Computed values

Compound; Space group; Theory; Remark; Formation energy [eV per atom]
orthorhombic GeSiO4; C2221, orthorhombic; MACE-MPA-0 (machine-learned potential); -; -2.39
tetragonal Ba2HfRuO6; P4/mmm, tetragonal; r²SCAN; not the ground state; -2.90